Computed values

When B4Co2Ta [Immm] (species: H2O) is calculated with r2SCAN, the exothermicity of the H2O uptake reaction is 1.52 eV per molecule and the first-step H2O uptake by mass is 7.9 %.